Computed values

formula & space group & method & band gap calculated with the r2SCANh hybrid functional [eV] & r²SCANh direct–fundamental gap difference [eV] \\
\hline
Cr$_3$O$_6$V & R3 & r2SCANh & 2.06 & 0.01 \\